{"compound": "SiHCl3* → SiHCl2* + Cl* on Si-terminated C54-TiSi2(111) with preadsorbed N(CH3)2 at 3.7 nm⁻²", "system": "A = 1.36 nm²", "method": "harmonic transition-state theory on optB88-vdW//rev-vdW-DF2", "remark": "the same calculation in rev-vdW-DF2 missed its lab check on clean surfaces' barriers; the barrier may be too high, as the path starts above the reactants' lowest state; the surface itself rearranges; only an estimate, as no saddle converged", "log10 of the forward rate constant in s⁻¹ at 200 °C": -0.7, "log10 of the forward rate constant in s⁻¹ at 300 °C": 1.4, "log10 of the forward rate constant in s⁻¹ at 400 °C": 2.8, "log10 γ (reaction probability per gas-phase collision with the surface, no blocking by the layer, 300 °C)": -10.3}
{"compound": "a single Fe adatom at a B step (with a triangular microfacet) of Ir(111)", "method": "transition-state theory on PBEsol with r2SCAN+rVV10's prefactor", "remark": "the same calculation in r2SCAN+rVV10 missed its lab check on barriers", "adatom jump rate per path on the terrace at 25 °C [s⁻¹]": 6e+07, "adatom jump rate per path on the terrace at 100 °C [s⁻¹]": 5.2e+08, "adatom jump rate per path on the terrace at 250 °C [s⁻¹]": 6.2e+09, "adatom jump rate per path on the terrace at 400 °C [s⁻¹]": 2.5e+10}
{"compound": "amorphous phase of Mo36Si24O40", "system": "rapidly cooled from the liquid state", "method": "LDA on PBEsol geometries", "remark": "its elements have begun to separate, so it may depend on the cell's size; a learned potential made the glass", "DOS at the Fermi level [states/(eV atom)]": 0.34}
{"compound": "polar o-HfO2 with 12.5% of the cations replaced by Ti", "system": "epitaxial constraint: polar phase (111), biaxial strain 0%, orientation of lowest energy for this phase, 1 SQS, Hf28Ti4O64", "method": "DFT (PBEsol)", "remark": "not checked against measurements", "ΔE relative to the polar Pca2_1 film [meV per formula unit]": 0.0}